Calculated properties

Ge in Fd-3m, Pt on Ge's site at the 30° Shockley partial, Burgers vector 1/6⟨112⟩, line along ⟨110⟩, glide plane (111), core structure: glide set, with its core atoms paired along the line, one defect per 16.1 Å of line | HSE06 on r2SCAN geometries (remark: the same calculation in r2SCAN missed its lab check in Si; an electronic state is unsure) | segregation energy to the dislocation with EF at VBM + 0.11 eV, sign chosen so that positive means attraction: 1.02 eV | segregation energy to the dislocation with EF at VBM + 0.61 eV, sign chosen so that positive means attraction: 1.36 eV
ZnS in F-43m, N on S's site at the perfect screw dislocation, Burgers vector 1/2⟨110⟩, line along ⟨110⟩, core structure: shuffle set, in the middle of a six-membered ring, one defect per 15.2 Å of line | dielectric-dependent r2SCAN hybrid on r2SCAN geometries (remark: the same calculation in r2SCAN missed its lab check in Si) | binding energy to the dislocation in charge state -1 (positive = attractive): 0.23 eV
cubic AlSb in F-43m, Si on Sb's site at the Sb core of the 30° Shockley partial, Burgers vector 1/6⟨112⟩, line along ⟨110⟩, glide plane (111), core structure: glide set, with its core atoms paired along the line, one defect per 17.5 Å of line | DFT (r2SCAN) (remark: this method missed its lab check in Si; includes the potential of a charged line, which depends on the cell) | segregation energy to the dislocation with EF at VBM + 0.14 eV, sign chosen so that positive means attraction: 0.37 eV | segregation energy to the dislocation with EF at VBM + 0.78 eV, sign chosen so that positive means attraction: 0.37 eV
hexagonal SiC in P63mc, B on Si's site at the C core of the Frank partial of vacancy type, 4H polytype, Burgers vector 1/4[0001], line along ⟨11-20⟩, fault plane (0001), lowest core structure found, one defect per 12.3 Å of line | DFT (r2SCAN) (remark: this method missed its lab check in Si) | segregation energy to the dislocation with EF at VBM + 0.57 eV, sign chosen so that positive means attraction: 2.83 eV | segregation energy to the dislocation with EF at VBM + 1.74 eV, sign chosen so that positive means attraction: 1.10 eV
hexagonal Zr in P63/mmc, interstitial H at the prismatic ⟨a⟩ edge dislocation, Burgers vector 1/3⟨11-20⟩, line along [0001], glide plane (1-100), one defect per 10.2 Å of line | r2SCAN on PBEsol geometries (remark: this method missed its lab check in other metals) | dislocation binding energy Eb (Eb > 0 means attraction): 0.20 eV
cubic GaSb in F-43m, Cd on Ga's site at the Sb core of the 90° Shockley partial, Burgers vector 1/6⟨112⟩, line along ⟨110⟩, glide plane (111), core structure: glide set, with the double-period reconstruction, one defect per 17.3 Å of line | dielectric-dependent r2SCAN hybrid on r2SCAN geometries (remark: the same calculation in r2SCAN missed its lab check in Si; includes the potential of a charged line, which depends on the cell; an electronic state is unsure) | binding energy to the dislocation in charge state -1 (positive = attractive): 0.62 eV
cubic CdTe in F-43m, Sn on Cd's site at the Te core of the 30° Shockley partial, Burgers vector 1/6⟨112⟩, line along ⟨110⟩, glide plane (111), lowest core structure found, one defect per 18.5 Å of line | DFT (r2SCAN) (remark: this method missed its lab check in Si; includes the potential of a charged line, which depends on the cell) | segregation energy to the dislocation with EF at VBM + 0.51 eV, sign chosen so that positive means attraction: 0.91 eV | segregation energy to the dislocation with EF at VBM + 1.12 eV, sign chosen so that positive means attraction: 0.45 eV
cubic GaAs in F-43m, interstitial O at the Ga core of the perfect 60° dislocation, Burgers vector 1/2⟨110⟩, line along ⟨110⟩, glide plane (111), core structure: glide set, with a 5/7 ring and a single period, one defect per 16.0 Å of line | HSE06 on r2SCAN geometries (remark: the same calculation in r2SCAN missed its lab check in Si) | segregation energy to the dislocation with EF at VBM + 0.17 eV, sign chosen so that positive means attraction: 2.27 eV | segregation energy to the dislocation with EF at VBM + 1.08 eV, sign chosen so that positive means attraction: 2.27 eV
cubic InP in F-43m, S on P's site at the P core of the 30° Shockley partial, Burgers vector 1/6⟨112⟩, line along ⟨110⟩, glide plane (111), core structure: glide set, with its core atoms paired along the line, one defect per 16.7 Å of line | dielectric-dependent r2SCAN hybrid on r2SCAN geometries (remark: the same calculation in r2SCAN missed its lab check in Si; includes the potential of a charged line, which depends on the cell) | binding energy to the dislocation in charge state +1 (positive = attractive): 0.03 eV
Si in Fd-3m, interstitial Ru at the perfect 60° dislocation, Burgers vector 1/2⟨110⟩, line along ⟨110⟩, glide plane (111), core structure: glide set, with a 5/7 ring and its core atoms paired along the line, one defect per 15.4 Å of line | DFT (r2SCAN) (remark: this method missed its lab check) | segregation energy to the dislocation with EF at VBM + 0.21 eV, sign chosen so that positive means attraction: 0.94 eV | segregation energy to the dislocation with EF at VBM + 0.34 eV, sign chosen so that positive means attraction: 0.94 eV
hexagonal GaN in P63mc, S on N's site at the threading edge (a-type) dislocation, Burgers vector 1/3⟨11-20⟩, line along [0001], glide plane (1-100), core structure: 8 ring, one defect per 10.4 Å of line | DFT (r2SCAN) (remark: this method missed its lab check in Si; the clean core has a lower form, which was corrected for; the core shifts or is rebuilt, so it depends on the defects' spacing) | binding energy to the dislocation in charge state +1 (positive = attractive): 2.04 eV
cubic GaP in F-43m, interstitial H at the P core of the Lomer edge dislocation, Burgers vector 1/2⟨110⟩, line along ⟨110⟩, glide plane (001), core structure: 5/7 ring, one defect per 15.4 Å of line | HSE06 on r2SCAN geometries (remark: the same calculation in r2SCAN missed its lab check in Si; may be much too strong, as the cell's other dislocations add to the shear; includes the potential of a charged line, which depends on the cell; the crystal between the cell's cores is strongly sheared) | segregation energy to the dislocation with EF at VBM + 0.37 eV, sign chosen so that positive means attraction: 0.50 eV | segregation energy to the dislocation with EF at VBM + 1.59 eV, sign chosen so that positive means attraction: 1.48 eV
cubic C in Fd-3m, interstitial Li at the 90° Shockley partial, Burgers vector 1/6⟨112⟩, line along ⟨110⟩, glide plane (111), core structure: glide set, with the double-period reconstruction, one defect per 10.1 Å of line | DFT (r2SCAN) (remark: this method missed its lab check in Si) | segregation energy to the dislocation with EF at VBM + 0.01 eV, sign chosen so that positive means attraction: 2.44 eV | segregation energy to the dislocation with EF at VBM + 3.88 eV, sign chosen so that positive means attraction: 4.29 eV
cubic BAs in F-43m, Ge on B's site at the B core of the 90° Shockley partial, Burgers vector 1/6⟨112⟩, line along ⟨110⟩, glide plane (111), core structure: glide set, with the double-period reconstruction, one defect per 13.5 Å of line | DFT (r2SCAN) (remark: this method missed its lab check in Si; includes the potential of a charged line, which depends on the cell) | segregation energy to the dislocation with EF at VBM + 0.11 eV, sign chosen so that positive means attraction: 1.56 eV | segregation energy to the dislocation with EF at VBM + 0.54 eV, sign chosen so that positive means attraction: 1.56 eV
hexagonal AlN in P63mc, interstitial Li at the threading mixed (a+c) dislocation, Burgers vector 1/3⟨11-23⟩, line along [0001], glide plane (1-100), lowest core structure found, one defect per 10.0 Å of line | HSE06 on r2SCAN geometries (remark: the same calculation in r2SCAN missed its lab check in Si; the core shifts or is rebuilt, so it depends on the defects' spacing; may not be converged with the cell's size) | segregation energy to the dislocation with EF at VBM + 1.35 eV, sign chosen so that positive means attraction: 1.22 eV | segregation energy to the dislocation with EF at VBM + 4.15 eV, sign chosen so that positive means attraction: 4.19 eV